DFT results

Q: What does rev-vdW-DF2//r2SCAN+rVV10 give for iPrOH adsorbed on α-quartz SiO2(0001) with 9.7 geminal silanols per nm² (coverage 0.70 per nm², intact) (remark: the same calculation in r2SCAN+rVV10 missed its lab check)?
A: The adsorption energy (negative if bound) is -0.71 eV.

Task: estimate the r2SCAN-D4//ωB97X-D3(BJ) result for the gas-phase reaction MoOCl4 + SiH(OSiH3)3 → MoH(OSi(OSiH3)3)Cl4 (second reactant: a molecular model of a hydride; surface modeled: silica) (remark: not checked against measurements).
Answer: ΔH‡(298 K) relative to separated reactants on the singlet surface 86.4 kJ mol⁻¹